Calculated properties

crystal & symmetry & case & theory & result & expt. \\
\hline
CsRbPb2Cl6 & Pmn21 & - & PET-OMat-S+D3(BJ) (machine-learned potential) & formation energy -1.79 eV/atom & - \\
V4Ni & C2/m & ε_biax = -1.5% in the (001) plane & GGA-PBEsol & lowest optical phonon at the zone centre (negative if imaginary) 136.3 cm⁻¹ & - \\
Ti2CN & I41/amd & - & PBEsol+DMFT & computed band gap 0.00 eV & - \\
CdZnSeTe & P3m1 & ε_biax = -4.5% in the (0001) plane & HSE & computed smallest direct gap 0.808 eV; energy relative to the unstrained cell 34.23 meV/atom; mean in-plane stress, positive in tension -4.432 GPa & - \\
Ba4Ge3O10 & I4/mmm & +1.5% [110] uniaxial strain, lateral dimensions fixed & PET-MAD-S 1.6+D3(BJ) (machine-learned potential) & lowest optical phonon at the zone centre (negative if imaginary) 66.62 cm⁻¹ & - \\
AgAuAl2O4 & P-6m2 & 1 + 1 superlattice & PET-OMat-S (machine-learned potential) & volume 11.4 Å³/atom & - \\
Mo2GaC & R3m & - & r²SCAN & lattice constant a 3.022 Å; lattice constant c 19.93 Å; density 8.649 g/cm³; mean distance to the nearest neighbour 2.270 Å & Mo2GaC (P63/mmc): density 8.79 g/cm³ (theoretical density from lattice parameters) \\
Hf2MnRh & P4/mmm & +1.6% uniaxial deformation along [110] & SevenNet-l3i5 (machine-learned potential) & volume 17.0 Å³/atom & - \\
CoNiB2 & Amm2 & - & revTPSS & density of states within about 0.2 eV of the Fermi level 0.506 states/eV per atom; mean Fermi velocity 3.344 10⁵ m/s & - \\
LaTeCl & P4/nmm & - & GGA-PBEsol & lowest optical phonon at the zone centre (negative if imaginary) 60.94 cm⁻¹; mean lattice thermal conductivity at 300 K 4.012 W/(m K); lattice thermal conductivity across the c axis at 300 K 4.368 W/(m K); lattice thermal conductivity along the c axis at 300 K 3.299 W/(m K); mean lattice thermal conductivity at 300 K with a single isotope of each element 4.088 W/(m K) & - \\
CdZn2PBr3 & Pm & - & DD-RSH-CAM & computed smallest direct gap 3.434 eV & - \\
Ca4CoCuAg2N2 & I4/mmm & using the Sr4CoCuAg2N2 cell parameters & vdW-DF-cx & density of states within about 0.2 eV of the Fermi level 0.548 states/eV per atom; spin polarisation near the Fermi level -18.79 %; largest spin moment on one atom 1.146 μB & - \\